Simulation summary

atomic boron adsorbed on the Al–Ru-terminated (110) surface of RuAl (boron coverage of 1.3 nm⁻², most stable position) was studied in rev-vdW-DF2 (remark: this method missed its lab check on pure metals), where its adsorption energy (B taken from gaseous BH3 minus 3/2 H2, negative if exothermic) equals -1.32 eV.